DFT results

tetragonal Ta2Pd9Ni (P4/mmm), neutral Ta-on-Ni antisite, 48-atom supercell, referenced to the pure elements | r2SCAN meta-GGA | energy of formation: -0.71 eV
CoPtNi6 (P-6m2), neutral Ni vacancy (site 1 of 2), 24-atom cell | r2SCAN meta-GGA | electronic DOS in a window of about ±0.4 eV centered on the Fermi energy: 1.221 states/eV per atom | degree of spin polarisation around E_F: -74.03 % | total spin magnetic moment of the cell: 19.99 μB | maximum site-projected spin moment: 2.152 μB
tetragonal Rh5CuAl4(110) surface (P4/mmm), 4.2 Å thick film | r2SCAN meta-GGA | work function: 4.83 eV
VTlF2 (R-3m), (11-20) surface, 8.2 Å film | DFT (PBEsol) | work function: 3.21 eV
MgLa2FeS6 (R-3) | MACE-MPA-0 (machine-learned potential) | E_form: -1.35 eV per atom
tetragonal Sc3SnO (P4/mbm) | HSE06 hybrid DFT | calculated band gap E_g: 0.00 eV
hexagonal Fe5Si3 (P63/mcm), Ni atom occupying a Si lattice site, substitution level 1/12 | r2SCAN meta-GGA | electronic DOS in a window of about ±0.4 eV centered on the Fermi energy: 0.584 states/eV per atom | degree of spin polarisation around E_F: -53.18 % | total spin magnetic moment of the cell: 41.7 μB | maximum site-projected spin moment: 2.859 μB
Y3FeAg (P21/m), (010) surface, 7.6 Å film | DFT (PBEsol) | electronic DOS in a window of about ±0.2 eV centered on the Fermi energy: 1.030 states/eV per atom
monoclinic TaMo3S4Se4 (Pm), 2D form, N = 2 layers | BEEF-vdW (remark: doubtful) | work function: 5.67 eV
NbCuTe2 (P21/m), (001) surface, 6.9 Å film | r2SCAN+SOC | γ_surf: 0.54 J/m^2
FeAs4 (C2/m), (001) surface, 4.6 Å film | PBEsol+SOC | total magnetic moment per atom: 0.19 μ_B/atom
tetragonal TaW5Mo4(110) surface (P4/mmm), 6.7 Å thick film | r2SCAN+rVV10+SOC | work function: 4.90 eV
In8P6AsSb (Pm), neutral As interstitial, 32-atom cell, from the pure elements | r2SCAN meta-GGA (remark: doubtful) | energy of formation: 3.09 eV
tetragonal DyCu2Si2(100) surface (I4/mmm), 3.9 Å thick film | DFT (PBEsol) (remark: doubtful) | electronic DOS in a window of about ±0.2 eV centered on the Fermi energy: 1.806 states/eV per atom
Sr2AgGa (Amm2) | MACE-MPA-0 (machine-learned potential) (remark: doubtful: it relaxed to a cell whose proportions differ from the given one's by over 8%) | Hill shear modulus: 10.17 GPa | E_VRH: 26.73 GPa | Voigt-Reuss-Hill Poisson ratio ν_VRH: 0.314 | v_L (polycrystal): 2.845 km/s | S-wave velocity of the polycrystalline material: 1.481 km/s | elastic-constant Debye temperature T_D: 156.1 K
monoclinic SnGe5Te6 (Cm), In atom occupying a Ge lattice site (site 4 of 5), substitution level 1/15 | MACE-MPA-0 (machine-learned potential) | substitution energy: -0.31 eV